First-principles data

At the r²SCAN+rVV10 level, the Ho (10-10) [P63/mmc]/PtP2 (100) [Pa-3] interface (remark: this method failed a lab check: work of separation) shows an interfacial work of separation of 3.96 J m-2.